According to OFR2, InAgAu in I4mm has a density of states within about 0.4 eV of the Fermi level of 0.280 states/eV per atom. According to r2SCAN meta-GGA, FeTaAs in Pnma has a density of states within about 0.4 eV of the Fermi level of 0.464 states/eV per atom.